Calculated properties

3C-SiC:NV⁻ (3.55% C-13, 0.5% Si-29) at an applied strain of (+1, +1, +1)% by r2SCAN with broken-symmetry determinants → singlet–triplet splitting E(singlet) − E(triplet) 0.19 eV